{"compound": "the gas-phase ligand exchange MoHCl4 + AlH3 → MoH2Cl3 + AlH2Cl", "method": "ωB97M-V//ωB97X-D3(BJ)", "remark": "not checked against measurements", "ΔrH(298 K) [kJ mol⁻¹]": -125.2, "ΔG_rxn (100 °C, 1 bar) [kJ mol⁻¹]": -135.7, "ΔG_rxn (200 °C, 1 bar) [kJ mol⁻¹]": -138.7, "ΔG_rxn (300 °C, 1 bar) [kJ mol⁻¹]": -141.9, "ΔG_rxn (400 °C, 1 bar) [kJ mol⁻¹]": -145.1}
{"compound": "SnCl2 + CH3SH → Sn(CH3S)Cl + HCl (gas-phase protonolysis)", "method": "PW6B95-D3(BJ)//ωB97X-D3(BJ)", "ΔrH(298 K) [kJ mol⁻¹]": 32.3}
{"compound": "the gas-phase protolysis Ni(CH2CHCH2)Cp + (CH3)2NNH2 → Ni(CH3N(CH3)NH)Cp + CH3CHCH2", "method": "r2SCAN-D4//ωB97X-D3(BJ)", "remark": "the same calculation in ωB97M-V missed its lab check on transition metals' reaction enthalpies", "ΔrH(298 K) [kJ mol⁻¹]": 24.7}
{"compound": "the gas-phase addition CrO2Cl2 + CH3OH → Cr(OHCH2O)(OH)Cl2", "method": "ωB97M-V//ωB97X-D3(BJ)", "remark": "not checked against measurements", "ΔrH(298 K) [kJ mol⁻¹]": -251.8, "ΔG_rxn (100 °C, 1 bar) [kJ mol⁻¹]": -194.2, "ΔG_rxn (200 °C, 1 bar) [kJ mol⁻¹]": -178.7, "ΔG_rxn (300 °C, 1 bar) [kJ mol⁻¹]": -163.4, "ΔG_rxn (400 °C, 1 bar) [kJ mol⁻¹]": -148.4}